Crystal	Space group	Case	Method	Remark	Bi–O nearest-neighbour bond length for charge +1 [Å]	off-center displacement of Bi (charge state +1) [Å]	Bi–O nearest-neighbour bond length for charge -1 [Å]	off-center displacement of Bi (charge state -1) [Å]
Pb2ZrTiO6	R3m	Bi on Ti's site	r2SCAN meta-GGA	this charge state isn't settled	2.04	0.09	2.25	0.02